First-principles data

Within HSE, Rh on Mg's site in MgO in Fm-3m (charge -1, spin 1, about Oh symmetry) is found to have a net spin on all the Mg atoms of 0.00 electrons, a net spin on all the O atoms of 0.36 electrons and a net spin on all the Rh atoms of 1.64 electrons.